Calculated properties

UNaO4 in R-3m | SevenNet-l3i5 (machine-learned potential) (remark: without LO-TO splitting) | top optical phonon: 767 cm⁻¹
Al2Cu3Pt3 in Pmmm | PBEsol (remark: without LO-TO splitting) | top optical phonon: 339 cm⁻¹
Hg5Cd2S7 in R3m | PET-OMat-S (machine-learned potential) (remark: without LO-TO splitting) | top optical phonon: 271 cm⁻¹
V7Ta in I4/mmm | PBEsol (remark: without LO-TO splitting) | top optical phonon: 263 cm⁻¹
InZr3N2 in P63/mmc | PET-OMAD-S (machine-learned potential) (remark: without LO-TO splitting) | top optical phonon: 518 cm⁻¹
Mo2S2SeTe in P3m1, -3% biaxial strain in the (0001) plane, other dimensions held | rev-vdW-DF2 (remark: without LO-TO splitting) | top optical phonon: 434 cm⁻¹
Zn3Cd3S2Se4 in Pm | PET-MAD-S 1.6 (machine-learned potential) (remark: without LO-TO splitting) | top optical phonon: 305 cm⁻¹
Ga2AlHf6N3 in C2/m | PBEsol (remark: without LO-TO splitting) | top optical phonon: 551 cm⁻¹
IrNi6Cu5 in Immm | SevenNet-l3i5 (machine-learned potential) (remark: without LO-TO splitting) | top optical phonon: 265 cm⁻¹
Sn3Pd4La2Si in P-4m2 | HSE06 (remark: without LO-TO splitting) | top optical phonon: 240 cm⁻¹
hcp Ru in P63/mmc | r²SCAN (remark: doubtful; without LO-TO splitting) | top optical phonon: 263 cm⁻¹
TaYO4 in P-4m2, at 2.5 GPa | PBEsol (remark: without LO-TO splitting) | top optical phonon: 675 cm⁻¹ [expt.: TaYO4 (M fergusonite (monoclinic)) at ambient pressure: highest zone-centre phonon = 825 cm⁻¹ (Raman-active modes only, Raman spectroscopy)]
Ga2In2ScN5 in Imm2 | PBEsol (remark: without LO-TO splitting) | top optical phonon: 662 cm⁻¹
CH4N2O in P21212 | PBEsol+D3 (remark: without LO-TO splitting) | top optical phonon: 3383 cm⁻¹
Al3Co4Ge in Pmmm | PET-OMat-S (machine-learned potential) (remark: without LO-TO splitting) | top optical phonon: 369 cm⁻¹
V2Sc in P6/mmm, +3% biaxial strain in the (0001) plane | PBEsol (remark: without LO-TO splitting) | top optical phonon: 217 cm⁻¹